Y₂Ru₃Fe₃Si₄ (P2/m, monoclinic) by PBEsol → volume per atom 14.7 Å3/atom
ScTaO₄ (Cmc2₁, orthorhombic), at 15 GPa by MACE-MPA-0 (machine-learned potential) → volume per atom 11.7 Å3/atom
Rb₂SrPbBr₆ (P2₁/c, monoclinic), -1.2% uniaxial strain along [100] by PBE → volume per atom 39.7 Å3/atom
ordered Hg₀.₅Zn₀.₅S (P3m1, trigonal) by PBEsol → volume per atom 22.2 Å3/atom